Compound, Space group, Case, Functional, Wire-grid extinction ratio at 193 nm [dB], Wire-grid transmittance at 193 nm [%]
rock-salt yttrium arsenide, Fm-3m, -, "Meep, on r2SCAN", 21.5, 29
La2AuP2O, C2/m, -, "Meep, on r2SCAN+rVV10", 23.2, 28
monoclinic Ca4CoNi2C5, C2/m, "gap: own, wavelength: 193, period: 100, width: 30, height: 150", "Meep, on r2SCAN+rVV10", 20.9, 28
monoclinic RuIn2Sn2, C2/m, -, "Meep, on r2SCAN+rVV10", 12.8, 30